DFT results

rock salt AlN with Mg on 4.17% of the cation sites and Ti on 4.17% of the cation sites, stress-free, one quasi-random Al44Mg2Ti2N48 cell; r2SCAN (remark: not checked against measurements); cell parameter a 4.061 Å
C₂H₂ adsorbate on TiN(111) capped with a saturated NH layer in place of the next N layer, coverage 1.08 × 10¹⁴ cm⁻², molecular state; rev-vdW-DF2 (remark: an idealized termination); shortest bond from adsorbate C to surface N 1.40 Å
H/Si₀.₅Ge₀.₅(100)-(2×1) with two H per dimer (one on each atom), gain peak (mostly the antisymmetric C-H stretch of CH3 bonded to N; the higher in wavenumber of 2 such) in the infrared difference spectrum (after less before, reacting groups only, field normal to the surface, 20 cm-1 line width) of the step Si-H* + Hf(NMe2)4 → Si-Hf(NMe2)3* + HNMe2, simulation cell of 1.2 nm²; r2SCAN+rVV10 (remark: not checked against measurements; this method's intensities are noisy on Si and Ge, and weak ones by twofold or more; one random arrangement of the alloy; the product may have lower forms); increase in infrared intensity per cell (equivalent single line of the same height) 4.7 km/mol
α-cristobalite SiO2(101) with 4.9 single silanols per nm², C atom (in C10H24N3W; bonded to 3 H and C; one of 6 alike) of the adsorbed product of the step O-H* + W(NtBu)2(NMe2)2 → O-W(NtBu)2(NMe2)* + HNMe2, coverage 0.61 per nm²; r2SCAN ΔSCF on r2SCAN+rVV10 geometries (remark: not checked against measurements; the product may have lower forms); core-level C 1s binding-energy shift (relative to C bonded to 3 H and C in gaseous W(NtBu)2(NMe2)2) -0.01 eV; initial-state part of the C 1s shift (relative to C bonded to 3 H and C in gaseous W(NtBu)2(NMe2)2) 0.52 eV; final-state (screening) part of the C 1s shift (relative to C bonded to 3 H and C in gaseous W(NtBu)2(NMe2)2) -0.53 eV
thermal ALD of Ru on Ru(0001) from Ru(PhEt)(chd), then chd, doses: 10 Pa for 2 s then 100 Pa for 10 s, with 5 s purges, PhEt: ethylbenzene, chd: 1,3-cyclohexadiene; a mean-field microkinetic model on optB88-vdW//rev-vdW-DF2 (worse than guessing on published processes) (remark: this model missed its lab check; the model has no sink for the precursor's carbon, so any that stays limits growth; no sign that the precursor is stable); high-temperature end of the ALD window for a scan from 50 to 400 °C 50 °C
reaction Mo(N(CH3)2)4(g) + 2 NH3(g) → Mo(s) + 2 CH3NCH2(g) + 4 CH3NH2(g); rev-vdW-DF2 (remark: this method missed its lab check, putting depositions too far uphill); electronic energy change of the reaction, ΔE 1.17 eV; Δ_rG at 200 °C, p_i = 1 bar for every gas -1.35 eV; Δ_rG at 300 °C, p_i = 1 bar for every gas -1.85 eV; Δ_rG at 400 °C, p_i = 1 bar for every gas -2.34 eV
S substituting for Sc at the Σ11 (113)[1-10] symmetric tilt grain boundary in L12 Al3Sc, substituting for Sc 1.8 Å from the boundary plane, one solute atom per 1.11 nm²; r2SCAN (remark: not checked against measurements; the solute relaxes over 1 Å off that site); solute binding energy relative to a substitutional site in bulk Al₃Sc, negative if bound -0.48 eV
pristine Co(0001), O atom (bonded to H and C) of intact adsorbed HCOOH, θ = 1.19 nm⁻²; PBEsol ΔSCF on r2SCAN+rVV10 geometries (remark: not checked against measurements); O 1s core-electron binding energy shift (ΔCEBE) from the O with bonded neighbours H and C in HCOOH vapour, once the pre-adsorption work function is added to the surface value -2.37 eV
Pca2₁ HfO₂, (111) film, -1% biaxial strain, homogeneous switching via the tetragonal phase; r2SCAN+rVV10; average anion displacement relative to the cations 0.586 Å; effective charge per anion over the polarization reversal path -1.95 e
SiO₂ on strained Si₀.₇₅Ge₀.₂₅(001), lattice-matched in-plane to Si, Si dangling bond (backed by two Si and one Ge, a centre of the Pb family) near the interface, 0.9 Å into the Si0.75Ge0.25 from interface 1, total charge 0, reaction: Si-H + H2O → Si-OH + H2; HISS + transition-state theory with a kT/h prefactor (remark: one path at one site in one model; an end point may not be fully relaxed; not checked against measurements); decadic logarithm of the ZPVE-corrected rate constant of the reverse reaction in s⁻¹ at 125 °C -11.7; decadic logarithm of the ZPVE-corrected rate constant of the reverse reaction in s⁻¹ at 400 °C -1.4
NMe3 adsorbed on Si(100)-(2×1), with one OH and one H on each dimer, and every OH on the same side of the row, coverage 0.85 × 10¹⁴ cm⁻², molecular state; r2SCAN+rVV10 (remark: not checked against measurements); E_ads (negative for stable adsorption) -0.75 eV
6-atom Sn nanocluster on adsorbate-free beta-Mo₂N(001), energetically best arrangement flat on the substrate; PBEsol; minimum Sn-Sn interatomic distance in the cluster 3.07 Å; minimum distance to surface N atoms 2.36 Å; overall charge state of the cluster from Bader charge analysis 0.03 e; net Hirshfeld spin moment of the cluster 0.0 μ_B; binding energy of the cluster to the surface, relative to the free cluster in the same frozen geometry (positive if bound) 14.30 eV